| Crystal | Space group | Theory | Energy of mixing from NbN and NbC in the P-6m2 structure [meV/atom] |
|---|---|---|---|
| Nb2CN | Imm2 | RPA@r²SCAN | -26.54 |